First-principles data

crystal & space group & system & method & remark & result \\
\hline
WMo3S8 & P-6m2 & Ga substituting for W, 1 in 4 & MACE-MPA-0+D3(BJ) (machine-learned potential) & - & substitution energy E$_{sub}$ 2.88 eV \\
Bi2LaFeO6 & R3 & - & WC & doubtful: it includes the strain energy of another functional's geometry & heat of formation -1.67 eV atom⁻¹ \\
CdSn5O6 & Pmm2 & neutral O vacancy (site 4 of 4), 24-atom cell, from the pure elements & rVV10 & - & formation enthalpy 3.13 eV \\
NiAs-type BiNi & - & (10$\bar{1}$0) facet, 14.2 Å thick film & PW91 & - & electron work function 4.17 eV \\